* the aqueous oxidation of the Si-Si bond of SiHF2-SiH3 (a cluster model of silicon) by peracetic acid, 3 further explicit waters, etchant at 1 mol/L, multistep oxidation: ωB97M-V/SMD//B3LYP-D4 (remark: this method missed its lab check) ΔGRC relative to isolated reactants (T = 25 °C) 22.7 kJ mol⁻¹, ΔG of the adduct intermediate with respect to the separate reactants at 25 °C 30.3 kJ mol⁻¹, Gibbs energy of the second transition state relative to the separated reactants (2 Si-O bonds form, Si-Si breaks and O-O breaks, 25 °C) 57.2 kJ/mol, free energy of the product complex with respect to the isolated reactants at 25 °C -529.7 kJ mol⁻¹